Simulation summary

Compound  Space group  Case  Method  Result
hexagonal LaSeF (lanthanum fluoride selenide)  P6$_{3}$/mmc, hexagonal  (11$\bar{2}$0)-oriented surface, 8.4 Å film  HSE  VBM depth below vacuum 5.53 eV
tetragonal SrLa$_{4}$  I4/mmm, tetragonal  -  r²SCAN  ΔE$_{f}$ 0.05 eV/atom
tetragonal Mg$_{4}$Rh$_{5}$Ge(1 1 0) slab  P4/mmm, tetragonal  8.6 Å film  HSE  E$_{vac}$ − E$_{F}$ 4.34 eV
monoclinic CuCd$_{2}$InSe$_{4}$(0 1 0) slab  Cm, monoclinic  8.4 Å film  GGA-PBEsol  VBM depth below vacuum 5.08 eV